Simulation summary

Task: estimate the rev-vdW-DF2//r2SCAN+rVV10 result for the reaction O-H* + ZrCp(NMe2)3 → O-Zr(C5H5)(NMe2)2* + HNMe2 (ZrCp(NMe2)3 = (cyclopentadienyl)tris(dimethylamido)zirconium) at a full inhibitor layer of aniline (bound by aniline + OH* → C6H6N* + H2O; 4.2 per nm²) on amorphous HfO2 with 6.7×10¹⁴ OH/cm² (lateral cell area: 1.19 nm²) (remark: not checked against measurements; a surface atom is drawn up, over an unknown barrier; one patch of a glass that a learned potential made).
Answer: adsorbed-product state energy with respect to the isolated reactants 1.23 eV and overall energy change of reaction from isolated reactants to isolated products 0.79 eV

Task: estimate the transition-state theory on optB88-vdW//r2SCAN+rVV10 result for the reaction CoCp2 → Co(C5H5)* + C5H5* (CoCp2 = bis(cyclopentadienyl)cobalt) at a full inhibitor layer of butanethiol (bound by BuSH → C4H9S* + ½ H2; 5.7 per nm²), less one molecule per cell, on Ru (0001), bare (1.57 nm² surface unit cell, gas-phase pressure of 10 Pa) (remark: not checked against measurements; an upper limit; from a constrained structure, not a true saddle; the final products' energy is unknown; the true top may be higher; with estimated vibrations).
Answer: log10 of net reaction events per site per second at 150 °C, disregarding competing reactions -14.7, log10 of net reaction events per site per second at 250 °C, disregarding competing reactions -12.2 and log10 of net reaction events per site per second at 350 °C, disregarding competing reactions -10.4

Task: estimate the rev-vdW-DF2//r2SCAN+rVV10 result for the reaction Hf(NMe2)4 → C8H23HfN4* + H* (by C-H scission; Hf(NMe2)4 = tetrakis(dimethylamido)hafnium) at a full inhibitor layer of FC6H4NH2 (bound by FC6H4NH2 → C6H5NF* + ½ H2; 2.7 per nm²) on W (110), bare (lateral cell area: 1.48 nm²) (remark: not checked against measurements; a product has no bond to the surface, and might desorb; other bonds change too).
Answer: adsorbed-product state energy with respect to the isolated reactants -2.67 eV

Q: What does r2SCAN+rVV10 give for the reaction O-[C3H9Si]* + Ir(MeCp)(chd) → O-Ir(chd)* + [C3H9Si]MeCp (Ir(MeCp)(chd) = (1,3-cyclohexadiene)(methylcyclopentadienyl)iridium) at a full inhibitor layer of (dimethylamino)trimethylsilane (bound by SiMe3(NMe2) + H* → SiC3H9* + C2H7N; 2.8 per nm²) on amorphous SiO2 with 4.1×10¹⁴ OH/cm² (lateral cell area: 1.45 nm²) (remark: not checked against measurements; from a constrained structure, not a true saddle; one patch of a glass that a learned potential made; the slab has a lower form)?
A: The ΔE‡ relative to the separated reactants is 3.89 eV and the energy barrier with respect to the adsorbed state is 4.51 eV.

Q: What does transition-state theory on rev-vdW-DF2//r2SCAN+rVV10 give for the reaction C8H18O3P* + H2O → OctPO3H2 + OH* at a full inhibitor layer of octylphosphonic acid (bound by OctPO3H2 → PC8H18O3* + ½ H2; 5.4 per nm²) on Cu (111), bare (1.48 nm² surface unit cell, gas-phase pressure of 10 Pa) (remark: r2SCAN+rVV10 missed its lab check on layers' densities and losses; a higher saddle may lie on the way; an unconfirmed saddle; includes a rearrangement of the surface; other bonds change too; with estimated vibrations)?
A: The log10 of net reaction events per site per second at 150 °C, disregarding competing reactions is -6.3, the log10 of net reaction events per site per second at 250 °C, disregarding competing reactions is -4.9, the log10 of net reaction events per site per second at 350 °C, disregarding competing reactions is -4.1 and the log10 of net reaction events per site per second at 450 °C, disregarding competing reactions is -3.5.

Task: estimate the transition-state theory on optB88-vdW//r2SCAN+rVV10 result for the reaction Rh(acac)3 → Rh(acac)2* + acac* (Rh(acac)3 = tris(acetylacetonato)rhodium) on bare TiN(100) (1.78 nm² cell, gas at 10 Pa) (remark: r2SCAN+rVV10 missed its lab check on sticking probabilities; a higher saddle may lie on the way; crowded by its periodic images; the adsorbed molecule has a nearly broken bond; the product can fall back, so it assumes a further step that takes 1 s).
Answer: log10 of net reaction events per site per second at 150 °C, disregarding competing reactions -7.0, log10 of net reaction events per site per second at 250 °C, disregarding competing reactions -5.6, log10 of net reaction events per site per second at 350 °C, disregarding competing reactions -4.6 and log10 of net reaction events per site per second at 450 °C, disregarding competing reactions -3.9